crystal & symmetry & case & method & shortest B-Ru interatomic distance [Å] \\
\hline
Ru & P6$_{3}$/mmc & pair of substitutional copper (replacing ruthenium) and interstitial boron atoms, 3.31 Å pair in a 96-site cell, 3 host atoms common to both first shells, B–Ru coordination number 6 & DFT-r2SCAN & 2.01 \\